DFT results

At the r2SCAN+rVV10 level, Ba2Sb [Fm-3m] shows an average volume per atom of 46.0 A^3/atom. At the an independent-particle absorption spectrum (r2SCAN, shifted to G0W0's gap) level, MgCd2Te3 [Cc] (gap: G0W0, wavelength: 248, thickness: 500) shows a calculated energy of the absorption threshold above the fundamental gap of 0.03 eV, a 248 nm refractive index of 3.13 and a birefringence at a wavelength of 248 nm of 0.109. At the r2SCAN+rVV10 level, Ba2IrGa [R3m] (remark: the magnetic order is undecided) shows a max. atomic moment of 0.03 μ_B, a magnetisation μ0M of 0.03 T and a Fermi-level spin polarization magnitude of 8 %. According to r2SCAN+U, TiSnO4 [Cmmm] has a G-modulus of 109 GPa and a modulus of elasticity of 281 GPa. According to r²SCAN, Sc2In4O9 [P-3c1] has a κL along the highest-κ direction at 300 K (r2SCAN, BTE) of 10.45 W/(m·K). According to r²SCAN, NbMoB [Cmcm] (substrate: TiO2(001)) has a strain at the best simple match to rutile TiO2(001) of 2.6 % and a smallest cell that fits rutile TiO2(001) within 2% of 106 Å². At the r²SCAN level, Fe6CoAl [P4/mmm] shows a crystallographic density Dx of 7.37 g/cm³, a formation energy with respect to competing phases of 23 meV/atom, a cohesion energy of 4.68 eV per atom and a total DOS at the Fermi energy of 0.39 per eV per atom. At the HSE level, Sc2(SeO3)2(SeO4) [P21/c] shows a calculated minimum direct band gap of 5.73 eV. At the r2SCAN+rVV10 level, BaPdS2 [Cmcm] shows an average volume per atom of 25.3 A^3/atom. According to Meep, on r2SCAN with the gap of HSE06, Cu2GaBSe4 [I-4] has a WGP extinction ratio at 193 nm of 30.4 dB and a wire-grid transmittance T at λ = 193 nm of 26 %. According to HSE06, on the structure from r2SCAN+U, Dy2VO5 [P21/c] has a high-frequency dielectric constant ε∞ of 3.97. According to r2SCAN+rVV10, PrCuIn [P-62m] has a bulk modulus B of 76 GPa. According to r2SCAN, from the optical spectrum, W4Mo5 [I4/mmm] has a Drude plasma energy ħω_p of 7.60 eV. According to r²SCAN, AlB2-type VB2 [P6/mmm] has a phonon-limited resistivity at 300 K along the most conductive direction (r2SCAN, with any spin-orbit correction) of 6.42 μΩ cm. According to r2SCAN+DMFT at 600 K with no U on the anions, Ti8O2N3 [R-3m] (double counting: following, bands: r2scan, kelvin: 600, wavelength: 5000) has a calculated paramagnetic-state gap in the dynamical mean-field theory calculation of optical properties of 0.0 eV, a reflectance at a wavelength of 5000 nm from dynamical mean-field theory of 83 %, an α_DMFT(λ = 5000 nm) of 26.6 per μm, a DMFT optical spectral weight below 0.5 eV relative to band theory of 100 %, an α_sol (flat surface, DMFT) of 37.9 % and a visible light transmittance of a 10 nm metal film (DMFT) of 24 %. According to r2SCAN+rVV10, Nd2Er3Te6 [C2/m] has a ΔHf of -1.65 eV per atom.